First-principles data

With HSE06@PBE, we obtain for a 2D sheet of CaCl<sub>2</sub> (-1.5% uniaxial strain in its plane, at right angles to a shortest lattice vector) an electron affinity of 1.64 eV. With DFT-PBEsol, we obtain for a 2D sheet of ordered WS<sub>1.5</sub>Se<sub>0.5</sub> (remark: doubtful) an electron affinity of 3.51 eV. Calculations on a 2D sheet of ordered WSe<sub>0.5</sub>Te<sub>1.5</sub> with MS2 (remark: doubtful) yield an electron affinity of 3.87 eV. With hybrid DFT (HSE06), we obtain for a 2D sheet of ordered AlSe<sub>0.5</sub>S<sub>0.5</sub> (on the lattice of Ga2SeS) an electron affinity of 3.76 eV. With DFT-PBE, we obtain for a 2D sheet of Zn<sub>2</sub>NBr (+1% biaxial strain in its plane) (remark: doubtful) an electron affinity of 3.73 eV. With DFT (LDA), we obtain for a 2D sheet of SnSSe (remark: doubtful) an electron affinity of 5.67 eV. Calculations on a sheet of ZrSnS4 (on the lattice of TiSnS4) with hybrid DFT (HSE06) (remark: doubtful: the step to a band edge, which was taken from another method's bands, may not hold here) yield an electron affinity of 5.93 eV. Calculations on a 2D sheet of VTe<sub>2</sub> (on the lattice of MoTe2) with RPBE yield an electron affinity of 4.67 eV. Calculations on a 2D sheet of MnBr<sub>2</sub> with DFT (r2SCAN) yield an electron affinity of 3.88 eV. With HSE06@PBE, we obtain for a 2D sheet of ordered Sn<sub>0.5</sub>Ge<sub>0.5</sub>Sb<sub>2</sub>S<sub>4</sub> (remark: doubtful: the step to a band edge, which was taken from another method's bands, may not hold here) an electron affinity of 5.80 eV. Calculations on a 2D sheet of SnBiSbTe<sub>4</sub> (+1% uniaxial strain in its plane, at right angles to a shortest lattice vector) with DFT-PBE yield an electron affinity of 4.41 eV. Calculations on a 2D sheet of Sb<sub>2</sub>S<sub>3</sub> with DFT-PBE yield an electron affinity of 4.75 eV. With revPBE+D3(BJ), we obtain for a 2D sheet of AgP<sub>2</sub>BiSe<sub>6</sub> (+1.5% biaxial strain in its plane) an electron affinity of 4.21 eV. Calculations on a 2D sheet of ordered Hf<sub>0.5</sub>Zr<sub>0.5</sub>O<sub>2</sub> with DFT (r2SCAN) yield an electron affinity of 3.15 eV. With LAK, we obtain for a 2D sheet of Sn<sub>3</sub>Se<sub>5</sub>S (remark: doubtful) an electron affinity of 5.16 eV. With hybrid DFT (HSE06), we obtain for a sheet of WS2 (-1% biaxial strain in its plane) an electron affinity of 3.59 eV. With DFT-PBEsol, we obtain for a 2D sheet of Ga<sub>2</sub>Sb<sub>4</sub>Te<sub>9</sub> an electron affinity of 4.54 eV. With DFT-PBE, we obtain for a 2D sheet of MoSSe (+2.4% uniaxial strain along a shortest lattice vector) (remark: doubtful) an electron affinity of 3.86 eV. Calculations on a 2D sheet of HgGeS<sub>2</sub> (on the lattice of HgGeSe2) with hybrid DFT (HSE06) (remark: doubtful) yield an electron affinity of 5.27 eV. Calculations on a 2D sheet of SnGeRhVS<sub>6</sub> with DFT-PBEsol (remark: doubtful) yield an electron affinity of 3.71 eV. With DFT-PBEsol, we obtain for a 2D sheet of W<sub>3</sub>Se<sub>5</sub>S (+1% biaxial strain in its plane) (remark: doubtful) an electron affinity of 3.56 eV. Calculations on a 2D sheet of Sc<sub>2</sub>Se<sub>2</sub>Te with DFT (LDA) yield an electron affinity of 4.87 eV. With DFT-PBE, we obtain for a 2D sheet of ZrSn<sub>3</sub>S<sub>8</sub> (-1.2% biaxial strain in its plane) an electron affinity of 5.99 eV. Calculations on a 2D sheet of HfZrO<sub>3</sub>Te (+2% uniaxial strain along a shortest lattice vector) with MS2 yield an electron affinity of 4.22 eV. With DFT-PBE, we obtain for a sheet of WSeS (+1.5% uniaxial strain along a shortest lattice vector) (remark: doubtful) an electron affinity of 3.67 eV. Calculations on a 2D sheet of GaSe (on the lattice of GaS) with DFT-PBEsol yield an electron affinity of 3.58 eV. With rSCAN, we obtain for a 2D sheet of NiSnO<sub>2</sub>Cl<sub>2</sub> (remark: doubtful) an electron affinity of 4.15 eV. With DFT-PBE, we obtain for a 2D sheet of BiSb<sub>3</sub>Te<sub>6</sub> an electron affinity of 4.39 eV. Calculations on a 2D sheet of ordered W<sub>0.5</sub>Mo<sub>0.5</sub>S<sub>2</sub> (+2% biaxial strain in its plane) with DFT (LDA) yield an electron affinity of 4.51 eV. Calculations on a 2D sheet of VReSe<sub>2</sub>S<sub>2</sub> (+1% uniaxial strain in its plane, at right angles to a shortest lattice vector) with DFT-PBEsol (remark: doubtful) yield an electron affinity of 4.41 eV. With DFT (r2SCAN), we obtain for a 2D sheet of BiSbSe<sub>3</sub> (+2% biaxial strain in its plane) (remark: doubtful) an electron affinity of 5.25 eV. Calculations on a sheet of HfTiS2Se2 (+2.4% uniaxial strain along a shortest lattice vector, other dimensions held) with PBEsol+SOC yield an electron affinity of 5.43 eV.